Within optB86b-vdW, an antiparallel bilayer of CdI2-type ZnBr2 on SnS2 with AbC BaC stacking (sites labeled bottom to top, uppercase for anions and lowercase for cations, strained to the same lattice parameter) (remark: not checked against measurements; sensitive to the choice of valence shells) is found to have an energy difference relative to the AbC AcB stacking configuration of 1.72 meV per unit cell and a d_int (distance between the layers' facing atomic planes) of 3.141 Å.
Within r²SCAN+rVV10, a PtSSe (Se-Pt-S from the bottom) on HfS2 bilayer in AbC CbA stacking (sites labeled bottom to top, uppercase for anions and lowercase for cations, strained to the same lattice parameter) (remark: not checked against measurements) is found to have an energy difference relative to the AbC AcB stacking configuration of 73.93 meV per unit cell, a d_int (distance between the layers' facing atomic planes) of 3.701 Å and a potential step ΔV (upper minus lower vacuum) of -604.5 mV.